First-principles data

| Compound | Space group | Theory | Enthalpy of formation [eV/atom] |
|---|---|---|---|
| Cs1 O3 Ta1 | #99 | HSE06 | -2.63 |
| ordered Mg0.5Cd0.5SnO3 | #146 | HSE06 | -1.78 |
| S2 Sr1 Tl2 | #166 | optB86b-vdW | -1.14 |
| Na5 P3 Si1 | #12 | r²SCAN | -0.48 |